DFT results

Within transition-state theory with Eckart tunneling on ωB97M-V//ωB97X-D3(BJ), the gas-phase ligand-exchange reaction Si(OCH3)4 + Zn(C2H5)2 → Si(CH2CH3)(OCH3)3 + Zn(C2H5)(CH3O) (remark: not checked against measurements) is found to have a log10 of the per-collision reaction probability at 100 °C in the high-pressure limit of -18.2, a log10 of the per-collision reaction probability at 200 °C in the high-pressure limit of -15.9, a log10 of the per-collision reaction probability at 300 °C in the high-pressure limit of -14.4 and a log10 of the per-collision reaction probability at 400 °C in the high-pressure limit of -13.3. Within transition-state theory with Eckart tunneling on ωB97M-V//ωB97X-D3(BJ), the gas-phase protolysis SnCl2 + HBr → SnBrCl + HCl (remark: this method missed its lab check on rates; overstated, as the saddle lies below the reactants) is found to have a log10 of the per-collision reaction probability at 100 °C in the high-pressure limit of -2.5, a log10 of the per-collision reaction probability at 200 °C in the high-pressure limit of -2.8, a log10 of the per-collision reaction probability at 300 °C in the high-pressure limit of -2.9 and a log10 of the per-collision reaction probability at 400 °C in the high-pressure limit of -3.0. the gas-phase proton-transfer reaction PtF5I + HI → PtF4I2 + HF was studied in transition-state theory with Eckart tunneling on ωB97M-V//ωB97X-D3(BJ) (remark: this method missed its lab check on rates; in ωB97M-V at 300 °C it's limited by collisions, so only an upper bound; a lower saddle may exist; one step's saddle wasn't found in DFT; overstated, as the saddle lies below the reactants; strong spin-orbit coupling is left out), where its log10 of the per-collision reaction probability at 100 °C in the high-pressure limit equals 0.0, its log10 of the per-collision reaction probability at 200 °C in the high-pressure limit equals 0.0, its log10 of the per-collision reaction probability at 300 °C in the high-pressure limit equals 0.0 and its log10 of the per-collision reaction probability at 400 °C in the high-pressure limit equals 0.0. the gas-phase protolysis WH(NH2)Cp2 + NH3 → W(NH2)2Cp2 + H2 was studied in transition-state theory with Eckart tunneling on ωB97M-V//ωB97X-D3(BJ) (remark: this method missed its lab check on rates), where its log10 of the per-collision reaction probability at 100 °C in the high-pressure limit equals -29.2, its log10 of the per-collision reaction probability at 200 °C in the high-pressure limit equals -24.0, its log10 of the per-collision reaction probability at 300 °C in the high-pressure limit equals -20.6 and its log10 of the per-collision reaction probability at 400 °C in the high-pressure limit equals -18.1. Within transition-state theory with Eckart tunneling on ωB97M-V//ωB97X-D3(BJ), the gas-phase protolysis Sc(MeCp)3 + HI → Sc(MeCp)2I + MeCpH (MeCpH: 1-methylcyclopentadiene) (remark: this method missed its lab check on rates) is found to have a log10 of the per-collision reaction probability at 100 °C in the high-pressure limit of -6.4, a log10 of the per-collision reaction probability at 200 °C in the high-pressure limit of -6.0, a log10 of the per-collision reaction probability at 300 °C in the high-pressure limit of -5.7 and a log10 of the per-collision reaction probability at 400 °C in the high-pressure limit of -5.5. the gas-phase ligand exchange Mo(CH2CHCH2)Cp(CO)2 + AlI3 → MoCpI(CO)2 + Al(CH2CHCH2)I2 was studied in transition-state theory with Eckart tunneling on ωB97M-V//ωB97X-D3(BJ) (remark: not checked against measurements), where its log10 of the per-collision reaction probability at 100 °C in the high-pressure limit equals -14.1, its log10 of the per-collision reaction probability at 200 °C in the high-pressure limit equals -10.8, its log10 of the per-collision reaction probability at 300 °C in the high-pressure limit equals -9.6 and its log10 of the per-collision reaction probability at 400 °C in the high-pressure limit equals -9.1. Within transition-state theory with Eckart tunneling on ωB97M-V//ωB97X-D3(BJ), HfCl4 + CH3CH(CH3)OH → Hf(CH3CH(CH3)O)Cl3 + HCl (protonolysis, gas phase) (remark: this method missed its lab check on rates) is found to have a log10 of the per-collision reaction probability at 100 °C in the high-pressure limit of -4.2, a log10 of the per-collision reaction probability at 200 °C in the high-pressure limit of -4.5, a log10 of the per-collision reaction probability at 300 °C in the high-pressure limit of -4.6 and a log10 of the per-collision reaction probability at 400 °C in the high-pressure limit of -4.7. the gas-phase proton-transfer reaction RhCl3 + H2O2 → Rh(OOH)Cl2 + HCl was studied in transition-state theory with Eckart tunneling on ωB97M-V//ωB97X-D3(BJ) (remark: this method missed its lab check on rates; a ground state's spin is unsure; overstated, as the saddle lies below the reactants), where its log10 of the per-collision reaction probability at 100 °C in the high-pressure limit equals -0.7, its log10 of the per-collision reaction probability at 200 °C in the high-pressure limit equals -1.6, its log10 of the per-collision reaction probability at 300 °C in the high-pressure limit equals -2.2 and its log10 of the per-collision reaction probability at 400 °C in the high-pressure limit equals -2.6.